We ran r2SCAN meta-GGA on a neutral O vacancy in ZnGeO3 in C2/c and found that its change of the net moment by a vacancy is 0.00 μB.

When a neutral tin monovacancy (VSn) in cubic ScPdSn in F-43m is calculated with DFT-LDA, the change of the net moment by a vacancy is 0.00 μB.

We ran r2SCAN meta-GGA on a neutral vanadium monovacancy (v_V) in hexagonal VS in P63/mmc and found that its change of the net moment by a vacancy is 1.55 μB.

When a neutral oxygen monovacancy (VO) in delafossite AgScO2 in R-3m is calculated with HSE06 hybrid DFT, the change of the net moment by a vacancy is 0.00 μB.

We ran HSE06+D3 on a neutral sulfur monovacancy (VS) in rhombohedral Sr4Bi2S7 in R-3m and found that its change of the net moment by a vacancy is 0.00 μB.

When a neutral magnesium monovacancy (VMg) in rhombohedral Mg2NiN2 in R-3m is calculated with r2SCAN+rVV10, the change of the net moment by a vacancy is 2 μB.

When a neutral vanadium monovacancy (v_V) in monoclinic V3(PO4)2 in P21/c is calculated with r2SCAN+U, the change of the net moment by a vacancy is 1 μB.

We ran r2SCAN meta-GGA on a neutral Se vacancy in La2Pd2Se in P-3m1 and found that its change of the net moment by a vacancy is 0.69 μB.

We ran r2SCAN+rVV10 on a neutral Te vacancy in KBa7Bi2SbTe3 in P21/m and found that its change of the net moment by a vacancy is 0.00 μB.

We ran r2SCAN+U on a neutral nickel monovacancy (VNi) in monoclinic Ni9MnO10 in C2/m and found that its change of the net moment by a vacancy is 0.00 μB.

We ran r2SCAN meta-GGA on a neutral magnesium monovacancy (VMg) in tetragonal Mg2RhCuSb2 in P-4m2 and found that its change of the net moment by a vacancy is 0.00 μB.

When a neutral palladium monovacancy (VPd) in orthorhombic Fe3Pd5 in Cmmm is calculated with r2SCAN meta-GGA, the change of the net moment by a vacancy is -0.35 μB.

When a neutral nitrogen monovacancy (VN) in cubic Ti13Ta3N16 in Pm-3m is calculated with r2SCAN meta-GGA, the change of the net moment by a vacancy is 0.00 μB.

When a neutral gallium monovacancy (VGa) in rhombohedral GaGeSe in R-3m is calculated with r2SCAN meta-GGA, the change of the net moment by a vacancy is 0.00 μB.

When a neutral oxygen monovacancy (VO) in orthorhombic Ba6La3Cu6Ta3O25 in Cmmm is calculated with r2SCAN+U, the change of the net moment by a vacancy is 0.00 μB.

We ran r2SCAN+rVV10 on a neutral Te vacancy in Sr2Mg2Sb2Te in R-3m and found that its change of the net moment by a vacancy is 0.00 μB.

When a neutral O vacancy in PdTa2O7 in C2/c is calculated with r2SCAN meta-GGA, the change of the net moment by a vacancy is 0.00 μB.

When a neutral oxygen monovacancy (VO) in rhombohedral Na6BaTi8O20 in R-3 is calculated with r2SCAN+U, the change of the net moment by a vacancy is 0.00 μB.

When a neutral germanium monovacancy (VGe) in tetragonal Be2CdGe5As2Te2 in P-4m2 is calculated with r2SCAN+rVV10, the change of the net moment by a vacancy is 0.00 μB.

We ran r2SCAN+rVV10 on a neutral Ga vacancy in InGaAs2 in I-42d and found that its change of the net moment by a vacancy is 0.00 μB.

We ran r2SCAN meta-GGA on a neutral vanadium monovacancy (v_V) in orthorhombic BaV2O6 in Pmc21 and found that its change of the net moment by a vacancy is 1 μB.

When a neutral nitrogen monovacancy (VN) in tetragonal NaZr2N3 in I4/mmm is calculated with r2SCAN meta-GGA, the change of the net moment by a vacancy is 0.00 μB.

We ran r2SCAN meta-GGA on a neutral holmium monovacancy (VHo) in orthorhombic HoIrSi in Pnma (remark: 4f moments left out) and found that its change of the net moment by a vacancy is 0.00 μB.

When a neutral oxygen monovacancy (VO) in cubic LaCu3Al2Ta2O12 in Pn-3 is calculated with r2SCAN meta-GGA, the change of the net moment by a vacancy is -2.84 μB.

We ran r2SCAN+U on a neutral oxygen monovacancy (VO) in cubic Mn2Sc3AlO8 in P4332 and found that its change of the net moment by a vacancy is 0.00 μB.

We ran r2SCAN meta-GGA on a neutral oxygen monovacancy (VO) in cubic SrLa7Al8O24 in Pm-3m and found that its change of the net moment by a vacancy is 0.00 μB.

When a neutral O vacancy in Ca3Al2Ge3O12 in Ia-3d is calculated with r2SCAN meta-GGA, the change of the net moment by a vacancy is 0.00 μB.

When a neutral copper monovacancy (VCu) in orthorhombic Rb6Cu3MnTa2Se4S8 in Fddd is calculated with r2SCAN meta-GGA, the change of the net moment by a vacancy is -1 μB.

When a neutral nickel monovacancy (VNi) in monoclinic Ni5MnO6 in C2/m is calculated with r2SCAN+U, the change of the net moment by a vacancy is 0.00 μB.

When a neutral nitrogen monovacancy (VN) in cubic Zr13Nb3N16 in Pm-3m is calculated with r2SCAN meta-GGA, the change of the net moment by a vacancy is 0.00 μB.

When a neutral oxygen monovacancy (VO) in monoclinic Nb12O29 in C2/m is calculated with r2SCAN meta-GGA, the change of the net moment by a vacancy is 1.94 μB.

We ran r2SCAN meta-GGA on a neutral oxygen monovacancy (VO) in tetragonal Sr3SiO5 in I4/mcm and found that its change of the net moment by a vacancy is 0.00 μB.